Crystal; Space group; Case; Functional; Remark; Result
3C-SiC; F-43m; Cu on C's site; G0W0 from r2SCAN + r2SCAN relaxation energies; "less sure for a partly filled d or f shell; an unsure finite-size correction; not converged with the cell's size; not checked against measurements"; (3+/2+) charge transition level above the VBM 0.99 eV
SiF3CH3/MoSi2(10-11) (hexagonal phase, Si termination); -; -; RPBE//rev-vdW-DF2; the same calculation in rev-vdW-DF2 missed its lab check; "chemisorption or physisorption energy (negative if bound) 0.09 eV; formation energy (gas-phase reference states: CH4, SiH4, HF, H2) -3.28 eV"
a 3-layer stack of BN in Ab Ca Ab stacking; -; sites lettered from the bottom, anions in capitals, doped by two symmetric gates, carriers at 300 K, atoms held fixed; rev-vdW-DF2; not checked against measurements; "share of the doped holes in layer 1 from the bottom at p2D = 0.3×10¹³ cm⁻² 0.14; share of the doped holes in layer 2 from the bottom at p2D = 0.3×10¹³ cm⁻² 0.72; share of the doped holes in layer 3 from the bottom at p2D = 0.3×10¹³ cm⁻² 0.14"
the gas-phase dissociative electron attachment e⁻ + MoCpMe2 → MoCpMe⁻ + CH3; -; -; r2SCAN-D4//ωB97X-D3(BJ); "not checked against measurements; a ground state's spin is unsure"; Eth (thermochemical, 0 K) 1.82 eV
Zn-Ta codoped zincblende GaN with 8.33% and 4.17% of the cations replaced, respectively; -; cell and ions relaxed to zero stress, single Ga42Zn4Ta2N48 SQS cell; DFT-PBEsol; not checked against measurements; lattice constant a 4.521 Å
an O vacancy near the interface of amorphous SiO2 on amorphous InGaZnO4; -; 3.0 Å into the amorphous SiO2 from interface 2, at a site bonded to 2 Si; hybrid DFT (HSE06); "one site in one model; shallow levels aren't counted"; stable defect charge from VBM to CBM of amorphous InGaZnO4 2 e
amorphous SiO2 film surface with an areal OH density of 4.1/nm²; -; "tricarbonyl(trimethylenemethane)ruthenium adsorbed on a full inhibitor layer of butyltrihydroxysilane (bound by Si(nBu)(OH)3 + H* → SiC4H11O2* + H2O; 2.8 per nm²), in-plane cell area 1.45 nm², pressure of the gas 10 Pa"; transition-state theory on optB88-vdW//r2SCAN+rVV10; "not checked against measurements; one patch of a glass that a learned potential made; the slab has a lower form; with estimated vibrations"; log10 of the equilibrium site occupancy (fraction of sites) by the intact molecule at 250 °C, neglecting reactions -5.7
Hf_Nb defect at the (11-20) 180° domain wall in R3c LiNbO3; -; Y wall, defect charged -1, at (0, 0, 0) of the rhombohedral cell of the unpolarized parent, 82 Å² of wall for each defect; HSE06 on r2SCAN+rVV10 geometries; "not checked against measurements; uncorrected for its images' field, which can attract the wall"; "defect binding energy at the domain wall, where positive values favour binding 0.094 eV; unsigned energy difference of the defect between the two domains 0.000 eV"
Ag_1 on Ta(110); -; -; transition-state theory on PBEsol with r2SCAN+rVV10's prefactor; the same calculation in r2SCAN+rVV10 missed its lab check on barriers; "per-path rate constant for hopping in the lowest-barrier direction at 25 °C 9.6e+06 s⁻¹; per-path rate constant for hopping in the lowest-barrier direction at 100 °C 9.8e+07 s⁻¹; per-path rate constant for hopping in the lowest-barrier direction at 250 °C 1.4e+09 s⁻¹; per-path rate constant for hopping in the lowest-barrier direction at 400 °C 6e+09 s⁻¹"
amorphous Ga-Zn mixed oxide with a molar Ga-to-Zn ratio of 2:1; -; "Ga atom (bonded to 4 O; 3.97 Å from the defect) at interstitial H (charge +1; as a hydroxyl; nearest metals Zn at 2.3 Å, Ga at 2.4 Å, Zn at 2.6 Å, Zn at 2.8 Å and Ga at 3.1 Å)"; DFT (r2SCAN); "such values missed their lab check; a learned potential made the glass"; "⁷¹Ga QCC (C_Q) 15.0 MHz; quadrupolar asymmetry parameter ηQ 0.89"
isolated slab with 12 metal-atom layers built from bulk ferroelectric Pca21 HfO2 in the (101) orientation; -; polar c axis, 36 Å² surface cell with 3 H2O adsorbed per face and 1 H⁺ moved from the P+ face to the P− face; r2SCAN+rVV10; not checked against measurements; "mean bond distance to the cations for 3-coordinate OH on the positively polarised face 2.24 Å; mean q_Bader of OH bound to 3 cations (P+ surface) -0.67 e"
cubic nickel monoaluminide; #221; free-standing (111) slab, 0.74 nm thick,, conduction along [10-1] at 300 K, decomposed by atomic-sphere projection, ordered array of 7.1 fluorine adatoms per nm² on the upper face of 9 atomic layers ending in aluminum on both sides; DFT (r2SCAN); -; "ballistic conductance fraction on the F adatoms 1.0 %; layer-resolved ballistic conductance fraction (layer 1 from the top, Al plane) 1.9 %; layer-resolved ballistic conductance fraction (layer 2 from the top, Ni plane) 18.5 %; layer-resolved ballistic conductance fraction (layer 3 from the top, Al plane) 2.3 %; layer-resolved ballistic conductance fraction (layer 4 from the top, Ni plane) 22.9 %; layer-resolved ballistic conductance fraction (layer 5 from the top, Al plane) 1.8 %"
bare Ru(0001); -; bis(acetylacetonato)dicarbonylruthenium adsorbed, 1.57 nm² cell; r2SCAN+rVV10; the adsorbed molecule has a nearly broken bond; "change in surface dipole moment per simulation cell upon adsorption (positive when its positive end faces outward) 0.97 e Å; change in work function upon adsorption -1.14 eV; adsorption-energy ZPE correction -0.15 eV; ΔS_ads (harmonic, 250 °C, 1 bar) -249 J/(mol K)"
H-occupied O vacancy in amorphous Ga-Zn oxide with Ga:Zn = 1:1; -; average of 4 sites, each surrounded by 1 Ga + 2 Zn; hybrid DFT (HSE06); "a learned potential made the glass; not checked against measurements"; "easiest single-hop barrier for conversion of metal-bound hydrogen to hydroxyl, charge state +1 1.35 eV; lowest barrier for a single H hop between metal atoms, charge state +1 1.72 eV"
In-Ga-Zn oxide (amorphous, 1:4:1 metal atomic ratio); -; "Zn atom (bonded to 4 O; 2.50 Å from the defect) at an O vacancy holding one H (charge -1; as H on metal; the missing O was bonded to 1 In and 2 Ga; nearest metals Ga at 1.4 Å, In at 1.9 Å, Ga at 2.1 Å, In at 3.4 Å and Ga at 3.5 Å)"; LAK on r2SCAN geometries; "such values missed their lab check; a learned potential made the glass; metals trap two of the electrons, and in HSE06 such forms are almost never as stable as charge +1"; zinc-67 quadrupolar coupling C_Q -27.0 MHz
Ba-doped polar orthorhombic ZrO2 (Pca2₁) with Ba on 6.25% of cation sites and charge-compensating vacancies on 3.12% of O sites; -; (111) film, equibiaxial strain +2%, one SQS realization, cell contents Zr30Ba2O62; r2SCAN+rVV10; "not checked against measurements; the polar phase is strongly distorted"; "average clamped static dielectric constant 37.5; κ along the surface normal of the film (static, fixed strain) 38.0; average high-frequency dielectric constant ε∞ 4.96; ε11^S (static, a = long axis) 24.2; strain-clamped static dielectric constant εbb 32.6; clamped static relative permittivity along the polar axis c 55.8"
polar orthorhombic (Pca21) ZrO2 with Al on 3.12% of the cation sites, Y on 3.12% of the cation sites and compensating vacancies on 1.56% of the O sites; -; stress-free, one quasi-random Zr30AlYO63 cell, uniform polarization reversal with oxygen crossing the cation planes, through Pbcm; HSE06 on r2SCAN+rVV10 geometries; not checked against measurements; energy barrier to polarisation reversal, ΔEb 149.5 meV per formula unit
gas-phase dissociative ionization e⁻ + Hf(CH2tBu)Cl3 → Hf(CH2tBu)Cl2⁺ (rearranged) + Cl + 2 e⁻; -; -; r2SCAN-D4//ωB97X-D3(BJ); not checked against measurements; Eth (thermochemical, 0 K) 11.48 eV
cubic tungsten; #229; [001]-oriented step edge on the (110) face, vicinal (310), 4.5 Å terraces, step height 1 ML, no reconstruction, W site with CN = 11 for r_cut = 3.28 Å; DFT-PBEsol; -; "outward displacement from the bulk position normal to the vicinal surface 0.00 Å; mean bond strain with respect to the bulk crystal -0.8 %; occupied d-band center relative to the Fermi level -2.61 eV"
clean (0001) face of Al2O3 in the alpha phase; -; "surface Al atom (bonded to 3 O, and to N of the adsorbate; 0.3 Å above the adsorbate-free surface's top heavy atom) beside intact adsorbed SiH2(NEt2)2, surface coverage 0.73 nm⁻²"; PBEsol ΔSCF on r2SCAN+rVV10 geometries; "its lab check passed, but had no case like this; partly dissociated, with a bond stretched by over 18%; its calibration, in a metal, may not carry over"; EB(Al 2p3/2) (adsorbate-free surface E_vac = 0, calibrated to one experimental line) 77.72 eV
N_O with added H near the a-HfO2/a-InGaZn4O7 interface; -; 6.7 Å into the a-InGaZn4O7 from interface 1; hybrid DFT (HSE06); "one site in one model; the passivant doesn't stay bonded at the defect; its depth differs with its charge"; "net spin moment, q = +4 2 μ_B; max. Hirshfeld spin per atom (N, q = +4) 1.02 μ_B"
gas-phase reaction ZrH4 + H2O → ZrH3(OH) + H2; -; -; CCSD(T)//PBE0-D3(BJ); "not checked against measurements; the reactants first form a complex; the barrier from the reactants' complex may be much higher"; ΔH^‡ at 298 K for one step, referenced to isolated reactants -52.7 kJ/mol
the gas-phase dissociative ionization e⁻ + Ta(NtBu)F3 → TaF3⁺ + NtBu + 2 e⁻; -; -; PBE0-D3(BJ)//ωB97X-D3(BJ); not checked against measurements; Eth (thermochemical, 0 K) 13.97 eV
Al,Ti-codoped polar orthorhombic (Pca2_1) HfO2 with Al on 12.5% and Ti on 6.25% of the cation sites and compensating vacancies on 3.12% of the O sites; -; cell and ions relaxed to zero stress, single Hf26Al4Ti2O62 SQS cell; r2SCAN+rVV10; the polar phase is strongly distorted; "mass per unit volume 9.338 g/cc; ω_eff of the polar phonons 269 cm^-1"